Calculated properties

Compound & Symmetry & Theory & Result \\
\hline
hexagonal Zr5Sn4 & P63/mcm, hexagonal & DFT-r2SCAN & bulk modulus B 111 GPa \\
tetragonal ZrGeO4 & I41/a, tetragonal & an optimally tuned hybrid (PBE-based) & tuned short-range exact-exchange mixing parameter 26.4 %; WF spread Ω for the orbital used to tune the hybrid 1.02 Å² \\
tetragonal NaTi3Ru3AlBi & I-4m2, tetragonal & DFT-r2SCAN & ρ 7.23 g/cc; energy relative to competing phases 43 meV per atom; crystal binding energy relative to isolated atoms 5.11 eV per atom; DOS at EF 0.42 per eV per atom \\
rhombohedral Sc10V10C19 & R-3m, rhombohedral & DFT-r2SCAN & computed band gap Eg 0.00 eV \\
orthorhombic MgWO4·H2O & Pnma, orthorhombic & DFT-HSE06 & computed band gap Eg 6.60 eV \\
tetragonal RhTaO4 & P-421m, tetragonal & DFT-r2SCAN & ρ 8.59 g/cc; crystal binding energy relative to isolated atoms 6.30 eV per atom \\
Zn3TeO6 & Ia-3 & DFT-r2SCAN & ρ 6.28 g/cc; energy relative to competing phases 44 meV per atom; crystal binding energy relative to isolated atoms 3.80 eV per atom \\
TlAuS2 & Pmmm & DFT-HSE06 & computed minimum direct energy gap 1.13 eV; ρ 7.30 g/cc \\